DFT results

At the HSE06 hybrid DFT level, Al2 Cu4 In1 S4 Sc1 Se4 (C2) shows an average distance between In and its 4 nearest neighbours of 2.531 angstrom and an average distance between Sc and its 4 nearest neighbours of 2.514 angstrom.